First-principles data

| Formula | Space group | System | Functional | Remark | Work function [eV] |
|---|---|---|---|---|---|
| NiPSc | Pnma | (100) face, 9.4 Å film | r2SCAN | - | 4.60 |
| BaCo2Ga5 | Immm | (100) surface, 8.1 Å film | r²SCAN+rVV10 | - | 3.83 |
| NbPd₃Zn₂ | P4/mmm | (110) face, 4.0 Å film | optPBE-vdW | - | 4.62 |
| CrPd4Au4 | I4/mmm | (110) surface, 11.9 Å film | HSEsol | not the ground state | 5.16 |
| ScZn₂Zr | P4/mmm | (110) face, 4.6 Å film | r²SCAN+SOC | - | 3.60 |
| Ag₃Au₂ | C2/m | (001) face, 9.1 Å film | HSE06 | - | 4.18 |
| MgScY | P4/nmm | (100) face, 5.0 Å film | optB88-vdW | - | 2.51 |
| GeRu₂Ti | - | (110)-oriented film, about 8 Å thick, with Pb for the outermost Ge | WC | - | 3.99 |
| Ir₈Rh | - | (100)-oriented film, about 8 Å thick ({110} on the underlying cubic axes), with Co for the outermost Ir | LDA+SOC | - | 4.82 |
| GeInMg₂Sr | I4mm | (100) face, 4.5 Å film | r²SCAN+SOC | - | 3.09 |
| Ag₅F₄S | I4/m | (100) face, 7.8 Å film | OFR2 | - | 5.55 |
| AlAu₄ | I4/m | (100) face, 10.8 Å film | SCAN+rVV10 | - | 5.13 |